Simulation summary

crystal  symmetry  case  functional  result  observed
PbHfO3  Pnma  -  DFT-r2SCAN  B_0 170 GPa  PbHfO3 (orthorhombic perovskite, Pbam): bulk modulus 142 GPa
trigonal Mo₆Mg₃K₂O₁₆  P3̄m1, #164  -  DFT-r2SCAN  B_0 116 GPa  -
α-Hg  -  (101̄0) surface  r²SCAN+rVV10  surface energy per unit area 0.52 J m⁻²  -
cubic Ti₃ON₃  I4̄3m, #217  (310) surface  DFT-r2SCAN  surface energy per unit area 1.39 J m⁻²  -
KSr4P2I3  R-3m  Te on I's site  DFT-r2SCAN  room-temperature linewidth of the acceptor emission band 0.31 eV; Huang–Rhys parameter S of the defect center 16.0  -
cubic Cr₅O₁₂  P2₁3, #198  -  r²SCAN+U  maximum atomic magnetic moment μ_max 2.28 μB; μ_0M 0.00 T; ferromagnetic stabilization energy relative to the lowest competing magnetic order -12 meV per magnetic atom  -
RbKMgSiTe2Se2  Cmm2  -  r²SCAN+rVV10  formation enthalpy -1.03 eV atom⁻¹  -
triclinic Mo₂W₄Y₅O₂₆  P1̄, #2  (11̄0) surface, on: anion  r²SCAN+U  anion-site hydrogen adsorption energy ΔE_ads -3.02 eV  -